Calculated properties

MS0 gives MgSTe3Zn3 in Pmm2 a formation energy referenced to the Pmm2 phases of Mg4STe3 and Zn4STe3 of -24.52 meV per atom.